According to DFT-r2SCAN, LiAgBe4 in F-43m has an elastic shear modulus of 112.4 GPa and a tensile modulus of 247 GPa.
According to DFT-r2SCAN, LiCa₂AlSi₂ in Pmc2₁ has an elastic shear modulus of 44.3 GPa and a tensile modulus of 104 GPa.
According to DFT-r2SCAN, ZrHgAs₂ in P4̄m2 has an elastic shear modulus of 10 GPa and a tensile modulus of 28 GPa.
At the DFT-r2SCAN level, TaVNi₂B₆ in Amm2 shows an elastic shear modulus of 169 GPa and a tensile modulus of 418 GPa.
According to r2SCAN+rVV10, KIr2As2 in I4/mmm has an elastic shear modulus of 39 GPa and a tensile modulus of 98 GPa.
At the DFT-r2SCAN level, MnCoSn in P63/mmc shows an elastic shear modulus of 44 GPa and a tensile modulus of 118 GPa.
According to DFT-PBE, TaWB₂ in Amm2 has an elastic shear modulus of 200 GPa and a tensile modulus of 496 GPa.
According to r2SCAN+rVV10, brannerite-type MnV2O6 in C2/m has an elastic shear modulus of 55 GPa and a tensile modulus of 140 GPa.
At the r2SCAN+rVV10 level, Cs₂Tl₄Se₃ in C2/m shows an elastic shear modulus of 7 GPa and a tensile modulus of 18 GPa.
According to DFT-PBE, Ru₂HfSi in Fm3̄m has an elastic shear modulus of 105.2 GPa and a tensile modulus of 273 GPa.
At the DFT-r2SCAN level, LiOsB in Fddd shows an elastic shear modulus of 40 GPa and a tensile modulus of 112 GPa.
At the DFT-r2SCAN level, LiC in Immm shows an elastic shear modulus of 30 GPa and a tensile modulus of 73 GPa.
According to DFT-r2SCAN, CaAgAuAl₂ in P4/nmm has an elastic shear modulus of 25 GPa and a tensile modulus of 69 GPa.
At the DFT-r2SCAN level, BaIr₂Ge₂ in I4/mmm shows an elastic shear modulus of 50 GPa and a tensile modulus of 124 GPa.
At the DFT-r2SCAN level, EuRh2P2 in I4/mmm shows an elastic shear modulus of 36 GPa and a tensile modulus of 94 GPa.
At the DFT-r2SCAN level, GdAlSi in P6̄m2 shows an elastic shear modulus of 64 GPa and a tensile modulus of 154 GPa.
At the r2SCAN+U level, FeVO₄ in P2₁/c shows an elastic shear modulus of 24 GPa and a tensile modulus of 62 GPa.
At the DFT-r2SCAN level, NbNiB2 in Pnma shows an elastic shear modulus of 187.9 GPa and a tensile modulus of 462 GPa.
According to DFT-PBE, EuNi₄B₄ in P4₂/n has an elastic shear modulus of 74 GPa and a tensile modulus of 196 GPa.
According to DFT-r2SCAN, LiRuB in Fdd2 has an elastic shear modulus of 52 GPa and a tensile modulus of 137 GPa.
According to DFT-r2SCAN, La3Ni5Zn4 in Cm has an elastic shear modulus of 31 GPa and a tensile modulus of 85 GPa.
At the DFT-r2SCAN level, Os₂TaGa in Fm3̄m shows an elastic shear modulus of 143.2 GPa and a tensile modulus of 369 GPa.
At the DFT-r2SCAN level, LiGdW₂B₆ in Pm shows an elastic shear modulus of 130 GPa and a tensile modulus of 317 GPa.
At the DFT-r2SCAN level, Gd₂AsTe in I4₁/amd shows an elastic shear modulus of 42 GPa and a tensile modulus of 106 GPa.
At the DFT-PBE level, Ta5Ge3B in P63/mcm (no spin) shows an elastic shear modulus of 113 GPa and a tensile modulus of 286 GPa.
According to DFT-r2SCAN, ThOsIn in Pnma has an elastic shear modulus of 31 GPa and a tensile modulus of 86 GPa.
At the DFT-PBE level, hexagonal NiSe in P63/mmc shows an elastic shear modulus of 23 GPa and a tensile modulus of 65 GPa.
According to DFT-r2SCAN, CaTiSiO₅ in Cmme has an elastic shear modulus of 51 GPa and a tensile modulus of 132 GPa.
At the r2SCAN+rVV10 level, RbNaSb₂O₆ in C2/m shows an elastic shear modulus of 24.5 GPa and a tensile modulus of 63.9 GPa.
According to DFT-PBE, SmAu₂In in Fm3̄m has an elastic shear modulus of 20.6 GPa and a tensile modulus of 57 GPa.
According to r2SCAN+U, MnCrF₅ in C2/c has an elastic shear modulus of 37 GPa and a tensile modulus of 96 GPa.
At the DFT-PBE level, HfGeS in P4/nmm shows an elastic shear modulus of 80.3 GPa and a tensile modulus of 198 GPa.